r2SCAN on HSE06 geometries predicts that the complex formed by a F substitutional on C and a C antisite on the Si site in 4H-SiC (4H polytype, charge 0, spin 1/2, on the hexagonal site of Si and the quasi-cubic site of C, about Cs symmetry, nucleus: F with 1 Si at 1.62 Å, part of the defect, 2.4 Å from the atom with the most spin) has an atomic spin population (Voronoi partitioning) of 0.015 electrons. PBEsol on HSE06 geometries predicts that the complex formed by a Ti substitutional on Hf and a C substitutional on O in orthorhombic hafnium oxide (HfO2) (space group Pca21, orthorhombic) (charge -1, spin 1/2, on the O site with 3 Hf at a mean 2.10 Å, about C1 symmetry, nucleus: Hf with 6 O at 2.03 to 2.29 Å and 1 C at 2.25 Å, 2.25 Å from the atom with the most spin) (remark: this charge is never the stable one; the electron may be partly the host's own) has an atomic spin population (Voronoi partitioning) of 0.010 electrons. r2SCAN on HSE06 geometries predicts that the complex formed by substitutional S and substitutional Pt in Si (charge -1, spin 1/2, about Cs symmetry, nucleus: Si with 1 S at 2.20 Å and 3 Si at 2.32 to 2.39 Å, 3.73 Å from the atom with the most spin, mean of 2 alike) (remark: this charge is never the stable one) has an atomic spin population (Voronoi partitioning) of 0.011 electrons. DD-PBE0 on HSE06 geometries gives the complex formed by a Hf substitutional on Y and an Al substitutional on Y in cubic Y2O3 (space group Ia-3, cubic) (charge 0, spin 1/2, on the Y site with 6 O at a mean 2.28 Å and the Y site with 6 O at a mean 2.28 Å, about C1 symmetry, nucleus: Y with 6 O at 2.24 to 2.52 Å, with the most spin) an atomic spin population (Voronoi partitioning) of 0.203 electrons. PBEsol on HSE06 geometries predicts that the complex formed by an O interstitial and a P substitutional on Ge in zinc-blende SiGe (an ordered alloy, charge 0, spin 1/2, about Cs symmetry, nucleus: Ge with 4 Si at 2.40 to 2.41 Å, 7.86 Å from the atom with the most spin, mean of 4 alike) (remark: this charge is never the stable one; probably depends on the cell's size; sensitive to the k-mesh) has an atomic spin population (Voronoi partitioning) of 0.008 electrons. DD-PBE0 on HSE06 geometries predicts that a Pt substitutional on Ga in gallium arsenide (GaAs) (charge +1, spin 1, about Cs symmetry, nucleus: Pt with 4 As at 2.42 to 2.44 Å, part of the defect and with the most spin) (remark: the ground state is unsure; sensitive to the k-mesh) has an atomic spin population (Voronoi partitioning) of 0.554 electrons. DD-PBE0 on HSE06 geometries gives a Bi substitutional on La in A-type La2O3 (charge +1, spin 1/2, about C3v symmetry, nucleus: La with 7 O at 2.35 to 2.74 Å, 3.58 Å from the atom with the most spin, mean of 3 alike) (remark: this charge is never the stable one) an atomic spin population (Voronoi partitioning) of -0.003 electrons. HSE06 gives the complex formed by a native O interstitial and a Si substitutional on Zr in monoclinic ZrO2 (charge +1, spin 1/2, about C1 symmetry, nucleus: Si with 6 O at 1.73 to 1.87 Å, part of the defect, 1.85 Å from the atom with the most spin) an atomic spin population (Voronoi partitioning) of -0.007 electrons, a l = 0 projected spin population in the atom's PAW sphere of -0.002 electrons, a N_p↑ − N_p↓ in the atom's PAW sphere of -0.004 electrons and a d-orbital spin population in the atom's PAW sphere of -0.002 electrons. PBEsol on HSE06 geometries predicts that the complex formed by an Y substitutional on Al and a Hf substitutional on Al in aluminum nitride (AlN) (charge -1, spin 1, about Cs symmetry, nucleus: Y with 5 N at 2.18 to 2.97 Å, part of the defect, 2.92 Å from the atom with the most spin) has an atomic spin population (Voronoi partitioning) of 0.353 electrons. r2SCAN on HSE06 geometries gives a Zn substitutional on Hf in hafnium zirconium oxide (HfZrO4) (space group Pc, monoclinic) (polar orthorhombic phase, Hf and Zr in alternate (001) planes, charge -1, spin 1/2, about C1 symmetry, nucleus: O with 1 Hf at 2.00 Å, 1 Zr at 2.09 Å and 1 Zn at 2.16 Å, 2.68 Å from the atom with the most spin) (remark: this charge is never the stable one) an atomic spin population (Voronoi partitioning) of 0.061 electrons. r2SCAN on HSE06 geometries predicts that a Pd substitutional on Ti in rutile TiO2 (charge -2, spin 1, about D2h symmetry, nucleus: Pd with 6 O at 2.10 to 2.16 Å, part of the defect and with the most spin) has an atomic spin population (Voronoi partitioning) of 1.239 electrons. HSE06 predicts that a Sc substitutional on Al in alpha-Al2O3 (charge +1, spin 1/2, about C1 symmetry, nucleus: Al with 6 O at 1.84 to 1.97 Å, 1.92 Å from the atom with the most spin) has an atomic spin population (Voronoi partitioning) of -0.004 electrons, a l = 0 projected spin population in the atom's PAW sphere of -0.002 electrons, a N_p↑ − N_p↓ in the atom's PAW sphere of -0.003 electrons and a d-orbital spin population in the atom's PAW sphere of -0.001 electrons. HSE06 gives Al on Ga's site next to Cd on Ga's site in wurtzite GaN (space group P63mc) (charge 0, spin 1/2, about Cs symmetry, nucleus: Cd with 4 N at 2.14 to 2.26 Å, part of the defect, 2.26 Å from the atom with the most spin) an atomic spin population (Voronoi partitioning) of 0.043 electrons, a l = 0 projected spin population in the atom's PAW sphere of -0.016 electrons, a N_p↑ − N_p↓ in the atom's PAW sphere of 0.024 electrons, a d-orbital spin population in the atom's PAW sphere of 0.041 electrons and a N_f↑ − N_f↓ in the atom's PAW sphere of 0.003 electrons. PBEsol on HSE06 geometries gives a Ru substitutional on Sn in rutile SnO2 (space group P42/mnm, tetragonal) (charge +1, spin 3/2, about D2h symmetry, nucleus: Ru with 6 O at 1.95 to 1.98 Å, part of the defect and with the most spin) an atomic spin population (Voronoi partitioning) of 1.891 electrons. r2SCAN on HSE06 geometries gives substitutional Re in cubic diamond (C) (charge 0, spin 1/2, about D2d symmetry, nucleus: C with 3 C at 1.51 Å and 1 Re at 1.85 Å, 1.85 Å from the atom with the most spin, mean of 4 alike) an atomic spin population (Voronoi partitioning) of 0.017 electrons. DD-PBE0 on HSE06 geometries gives Ti on Hf's site next to a vacancy of Si in HfSiO4 (space group I41/amd) (charge -3, spin 1/2, about Cs symmetry, nucleus: Hf with 8 O at 2.05 to 2.27 Å, 2.05 Å from the atom with the most spin) an atomic spin population (Voronoi partitioning) of -0.005 electrons.